Calculations on LaPdIn (space group P-62m, hexagonal) with r2SCAN+rVV10 yield a density of 8.37 g/cm³, an energy above competing phases of -48 meV/atom, a cohesive energy of 4.66 eV/atom and a states at Fermi level of 0.91 per eV per atom.